Simulation summary

Calculations on vanadium at a substitutional site in C (space group Fd-3m, No. 227) (charge -1, spin 1, about Td symmetry, nucleus: C with 4 C at 1.52 to 1.55 Å, 3.92 Å from the atom with the most spin, mean of 12 alike) with DD-PBE0 on HSE06 geometries yield an isotropic ¹³C hyperfine coupling constant of 0.15 MHz, a dipolar part of the ¹³C hyperfine interaction, (A∥ − A$_{iso}$)/2 of 0.33 MHz and a net spin within the atom's Voronoi cell of 0.001 electrons.
Calculations on an aluminum-for-silicon substitution paired with a germanium-for-silicon substitution (Al$_{\mathrm{Si}}$–Ge$_{\mathrm{Si}}$) in 4H-SiC (4H polytype, charge 0, spin 1/2, on the hexagonal site of Si and the hexagonal site of Si, about C1 symmetry, nucleus: C with 3 Si at 1.88 Å and 1 Ge at 1.98 Å, 6.3 Å from the atom with the most spin) with PBEsol on HSE06 geometries (remark: probably depends on the cell's size) yield an isotropic ¹³C hyperfine coupling constant of 3.44 MHz, a dipolar part of the ¹³C hyperfine interaction, (A∥ − A$_{iso}$)/2 of 5.87 MHz and a net spin within the atom's Voronoi cell of 0.055 electrons.